At the r2SCAN meta-GGA level, BiSn3V12 [Pmmm] shows an atomic volume of 15.4 Å^3/atom. At the r²SCAN+U level, CuFeO3 [R-3] shows an atomic volume of 9.8 Å^3/atom. At the r2SCAN meta-GGA level, PtRuTi [Cm] shows an atomic volume of 14.7 Å^3/atom. At the r²SCAN+rVV10 level, C13H14O3 [P-1] shows an atomic volume of 8.8 Å^3/atom. At the r2SCAN meta-GGA level, Ag4Ba2In3Zn [P-4m2] shows an atomic volume of 26.3 Å^3/atom. According to r2SCAN meta-GGA, In2La2Mg [P4/mbm] has an atomic volume of 30.9 Å^3/atom. At the r2SCAN meta-GGA level, Y2IrGe2 [P4/mbm] shows an atomic volume of 19.8 Å^3/atom. At the r²SCAN+rVV10 level, AsGe2Te3 [Immm] shows an atomic volume of 25.6 Å^3/atom. At the r2SCAN meta-GGA level, LaMgZr2 [P4mm] shows an atomic volume of 26.3 Å^3/atom. At the r2SCAN meta-GGA level, O4Pt2Sr [I41/a] shows an atomic volume of 13.4 Å^3/atom. At the r2SCAN meta-GGA level, LaN4Th3 [Cmmm] shows an atomic volume of 17.6 Å^3/atom. According to r2SCAN meta-GGA, PdZn3Zr2 [Fmmm] has an atomic volume of 16.7 Å^3/atom.